Calculated properties

Crystal, System, Theory, Remark, Result
"P-doped silica glass (PSG, atomic P/Si = 1/8, Si32P4O74 supercell)", "one Ar atom, at one cell's bottleneck, in a ring of 9 Si, 1 P and 10 O atoms, centred 2.23 Å from the nearest atom of the undisturbed glass, closest contact Ar to O 2.70 Å, at the transition state", r²SCAN+rVV10, the glass is a bond-switching model, harmonic wavenumber of the guest with the glass held still (highest mode) 240 cm-1; harmonic wavenumber of the guest with the glass held still (2nd highest mode) 140 cm-1
Si27C18O45H54 model of organosilicate glass (SiCOH) with a methyl-to-silicon ratio of 2:3, "one CH4 molecule, at one cell's lowest site, centred 3.05 Å from the nearest atom of the undisturbed glass, closest contact H to H 2.53 Å, at rest", r²SCAN+rVV10, the glass is a bond-switching model, harmonic wavenumber of the guest with the glass held still (7th highest mode) 1310 cm-1; harmonic wavenumber of the guest with the glass held still (8th highest mode) 1300 cm-1; harmonic wavenumber of the guest with the glass held still (9th highest mode) 1300 cm-1; harmonic wavenumber of the guest with the glass held still (10th highest mode) 170 cm-1; harmonic wavenumber of the guest with the glass held still (11th highest mode) 150 cm-1; harmonic wavenumber of the guest with the glass held still (12th highest mode) 140 cm-1
hydrogenated a-C containing 36 atom % H (C96H54 supercell), "one H2O molecule, at one cell's bottleneck, in a ring of 17 C atoms, centred 1.56 Å from the nearest atom of the undisturbed glass, closest contact O to H 1.92 Å, at the transition state", r²SCAN+rVV10, "the glass is a bond-switching model; for the intact gas, which may also react with the glass", harmonic wavenumber of the guest with the glass held still (highest mode) 3720 cm-1; harmonic wavenumber of the guest with the glass held still (2nd highest mode) 3590 cm-1; harmonic wavenumber of the guest with the glass held still (3rd highest mode) 1640 cm-1; harmonic wavenumber of the guest with the glass held still (4th highest mode) 640 cm-1; harmonic wavenumber of the guest with the glass held still (5th highest mode) 380 cm-1; harmonic wavenumber of the guest with the glass held still (6th highest mode) 360 cm-1
densified amorphous SiO2 network, "one Ne atom, at one cell's lowest site, centred 2.77 Å from the nearest atom of the undisturbed glass, closest contact Ne to O 2.79 Å, at rest", r²SCAN+rVV10, the glass is a bond-switching model, harmonic wavenumber of the guest with the glass held still (highest mode) 110 cm-1; harmonic wavenumber of the guest with the glass held still (2nd highest mode) 90 cm-1; harmonic wavenumber of the guest with the glass held still (3rd highest mode) 70 cm-1
vitreous Al3O3N, "one Ar atom, at one cell's bottleneck, in a ring of 5 Al, 1 N and 4 O atoms, centred 0.71 Å from the nearest atom of the undisturbed glass, closest contact Ar to Al 2.36 Å, at the transition state", r²SCAN+rVV10, "a learned potential made the glass; bonds of the glass change; one of the path's saddles is unconfirmed, so the barrier may be too low", harmonic wavenumber of the guest with the glass held still (highest mode) 360 cm-1; harmonic wavenumber of the guest with the glass held still (2nd highest mode) 260 cm-1
amorphous SiOₓ with x = 1.75 (modelled as Si40O70), "one H2 molecule, at one cell's lowest site, centred 3.04 Å from the nearest atom of the undisturbed glass, closest contact H to O 2.78 Å, at rest", r²SCAN+rVV10, the glass is a bond-switching model, harmonic wavenumber of the guest with the glass held still (highest mode) 4350 cm-1; harmonic wavenumber of the guest with the glass held still (2nd highest mode) 280 cm-1; harmonic wavenumber of the guest with the glass held still (3rd highest mode) 230 cm-1; harmonic wavenumber of the guest with the glass held still (4th highest mode) 160 cm-1; harmonic wavenumber of the guest with the glass held still (5th highest mode) 120 cm-1
hydrogenated amorphous silicon carbon nitride (SiCN:H) with 39 at.% H (model composition Si36N22C28H54), "one CH4 molecule, at one cell's bottleneck, centred 1.97 Å from the nearest atom of the undisturbed glass, closest contact H to H 1.70 Å, at the transition state", r²SCAN+rVV10, the glass is a bond-switching model, harmonic wavenumber of the guest with the glass held still (7th highest mode) 1350 cm-1; harmonic wavenumber of the guest with the glass held still (8th highest mode) 1340 cm-1; harmonic wavenumber of the guest with the glass held still (9th highest mode) 1300 cm-1; harmonic wavenumber of the guest with the glass held still (10th highest mode) 540 cm-1; harmonic wavenumber of the guest with the glass held still (11th highest mode) 370 cm-1; harmonic wavenumber of the guest with the glass held still (12th highest mode) 340 cm-1
Si40O40N18C10H14 model of amorphous SiOCN with 11 at.% hydrogen, "one CH4 molecule, at one cell's lowest site, centred 2.6 Å from the nearest atom of the undisturbed glass, closest contact H to H 2.35 Å, at rest", r²SCAN+rVV10, the glass is a bond-switching model, harmonic wavenumber of the guest with the glass held still (13th highest mode) 90 cm-1